DFT results

compound; space group; functional; formation enthalpy [eV/atom]
TaRu₂Cu; I4̄m2, #119; r2SCAN-L; -0.04
CaSbNO₂; Ima2, #46; MACE-MPA-0+D3(BJ) (machine-learned potential); -1.54
BaBiAs; P2₁/m, #11; DFT (r2SCAN); -0.90
Ge3Si4C7; R3m; r2SCAN+rVV10+SOC; -0.06